| Compound | Symmetry | Case | Functional | Remark | Result | expt. |
|---|---|---|---|---|---|---|
| triclinic C10H8Br2I2N2Pd | P-1, #2 | - | HISS+SOC | - | theoretical band gap 3.17 eV | - |
| orthorhombic AuSbTe2 | Cmmm, #65 | - | PET-MAD-S 1.6 (machine-learned potential) | - | lowest q = 0 optical phonon frequency ν_opt (minus sign if imaginary) 60.03 1/cm | - |
| cubic BaSiCl6 | Fm-3m, #225 | - | GLLB-SC | doubtful | hole effective mass m_h* harmonically averaged over directions 3.738 m_0 | - |
| monoclinic BaVO3 | P2_1/m, #11 | - | DFT-PBEsol | - | modulus of rigidity (Hill average) 32.51 GPa; VRH-averaged elastic modulus E 85.64 GPa; max. atomic spin moment m_s 0.767 μ_B; Voigt-Reuss-Hill Poisson ratio ν_VRH 0.317; polycrystalline longitudinal sound velocity 5.079 km s⁻¹; transverse elastic wave velocity in the polycrystal 2.629 km s⁻¹ | - |
| rhombohedral ordered Ta0.5Nb0.5Si | R-3m, #166 | - | PET-MAD-S 1.6 (machine-learned potential) | - | formation energy per atom -0.17 eV atom⁻¹ | - |
| monoclinic CoAsS (cobalt arsenide sulfide) | P2_1/c, #14 | lattice parameters set to CoPS values | DFT-HSE06 | - | theoretical band gap 0.93 eV | unstrained CoAsS (cobaltite, Pca21): band gap 0.6 eV (298 K) |
| trigonal Rh5Co | P-3m1, #164 | - | DFT-r2SCAN | - | average DOS within approximately ±0.2 eV of the Fermi level 1.159 states/eV per atom; spin polarization near E_F -12.96 %; max. atomic spin moment m_s 2.127 μ_B | - |
| Co3Fe3Cu2 | Cmmm | - | HSE12s | doubtful: the cell isn't fully relaxed | V/N 12.9 Å³ per atom | - |
| monoclinic CoNi2 | C2/m, #12 | -3% strain applied along the [010] axis | DFT-PBEsol | - | average DOS within approximately ±0.2 eV of the Fermi level 1.066 states/eV per atom; spin polarization near E_F -71.10 %; max. atomic spin moment m_s 1.653 μ_B; E_strained − E_unstrained 5.792 meV atom⁻¹; σ (uniaxial, tension positive) -5.692 GPa | - |
| rhombohedral Mg2Zn3SSe4 | R3m, #160 | biaxially strained by -1.5% in the (10-10) plane | DFT-r2SCAN | - | electron effective mass m* 0.18 m_0 | - |
| InScPt2Ga2 | P-3m1 | at 7.5 GPa | MS-PBEl | doubtful: the cell isn't fully relaxed | V/N 16.3 Å³ per atom | - |
| cubic In2MnZnF6 | Fm-3m, #225 | - | MACE-MPA-0 (machine-learned potential) | - | modulus of rigidity (Hill average) 27.56 GPa; VRH-averaged elastic modulus E 72.76 GPa; single-crystal elastic constant C11 105.3 GPa; single-crystal elastic constant C12 48.36 GPa; single-crystal elastic constant C44 26.97 GPa; Voigt-Reuss-Hill Poisson ratio ν_VRH 0.320 | - |
| trigonal Zn6S2SeTe3 | P3m1, #156 | - | DFT-r2SCAN | - | formation energy per atom -0.69 eV atom⁻¹ | - |
| Sc2Rh4GaAl | P4/mmm | - | DFT-r2SCAN | - | density ρ 8.403 g/cm³; average nearest-neighbor distance 2.674 Å; lattice parameter a 4.372 Å; lattice parameter c 6.186 Å; average distance from the Ga site to its 14 nearest neighbors 2.859 Å | - |
| cubic Ca3IrO6 | Fm-3m, #225 | - | MN15-L | - | magnetic moment 0.30 μB/atom | - |
| SrReF6 | R-3 | - | DFT-PBEsol | - | V/N 20.2 Å³ per atom | - |
| LiNbRhTl | F-43m | - | vdW-DF-C09 | - | formation energy per atom -0.14 eV atom⁻¹ | - |
| monoclinic K2AuLiTe2 | C2/m, #12 | - | DFT-PBEsol | - | formation energy per atom -0.75 eV atom⁻¹ | - |
| orthorhombic Cu5NiAl6 | Cmmm, #65 | - | DFT-r2SCAN | - | average DOS within approximately ±0.4 eV of the Fermi level 0.203 states/eV per atom | - |
| monoclinic Mg2Al3GaTe8 | C2, #5 | - | DFT-PBEsol | - | hole effective mass m_h* harmonically averaged over directions 0.344 m_0 | - |
| NbV3Mo2Si2 | Pmm2 | +1.5% uniaxial strain along [010] | OFR2 | - | average DOS within approximately ±0.2 eV of the Fermi level 0.656 states/eV per atom | - |
| rhombohedral Cd6HgS7 | R3m, #160 | - | PET-OMAD-S+D3(BJ) (machine-learned potential) | - | lowest q = 0 optical phonon frequency ν_opt (minus sign if imaginary) 18.21 1/cm | - |
| CoPtMn2 | I-4m2 | - | DFT-PBEsol | doubtful: it relaxed to a cell whose proportions differ from the given one's by over 8% | average DOS within approximately ±0.2 eV of the Fermi level 1.022 states/eV per atom; avg. Fermi velocity v_F 2.176 10⁵ m/s; spin polarization near E_F -22.94 %; max. atomic spin moment m_s 2.756 μ_B | - |
| monoclinic C2N2O6Se2 | C2/c, #15 | - | r2SCAN+D3(BJ)-ATM | - | electron effective mass m* 0.90 m_0 | - |